Calculated properties

r2SCAN+rVV10 predicts that As2TeSe2 (C2/m) has a theoretical density of 5.53 g/cc, a formation energy with respect to competing phases of 1 meV/atom and a cohesive energy (E_coh) of 2.89 eV atom⁻¹.
r2SCAN+U gives VCuO₂ (C2/m) a theoretical density of 5.38 g/cc and a formation energy with respect to competing phases of 49 meV/atom.
r2SCAN+U gives AlNi₇Zn₇LiO₁₆ (R3m) a theoretical density of 6.45 g/cc and a formation energy with respect to competing phases of 69 meV/atom.
r2SCAN meta-GGA predicts that chromium orthophosphate (C2/m) has a theoretical density of 3.90 g/cc, a formation energy with respect to competing phases of 43 meV/atom and a cohesive energy (E_coh) of 5.42 eV atom⁻¹.